Within HSE06, N substituting for O in La3AlO [Pm-3m] (1 in 8) is found to have an electronic density of states near the Fermi level (within about 0.4 eV) of 0.448 states/eV per atom.

Within r2SCAN, Cd2Hg2SSe3 [Amm2, #38] is found to have a formation energy per atom of -0.49 eV atom⁻¹.